Si0.5Ge0.5(100) (2×1) reconstruction with one Cl on each atom of the dimers, etch step (*Si)2GeCl2 → the surface without it + GeCl2(g) (GeCl2 leaving; once the site has reacted with 1 Cl2), at a site where one Ge atom starts bonded to Cl at 2.14, Cl at 2.24, Si at 2.37, Si at 2.46 Å, 1.22 nm² cell by transition-state theory on rev-vdW-DF2//r2SCAN+rVV10 (remark: r2SCAN+rVV10 missed its lab check on barriers; a lower path may exist; includes the strain of a crowded layer; one random arrangement of the alloy) -> log10(k/s⁻¹) for barrier crossing at 25 °C -6.8, log10(k/s⁻¹) for barrier crossing at 250 °C 1.9, log10(k/s⁻¹) for barrier crossing at 600 °C 6.5